Ta3Ti2C3Si2 (space group R3m) by r2SCAN => D(E) averaged from about 0.2 eV below to about 0.2 eV above EF 0.535 states/eV per atom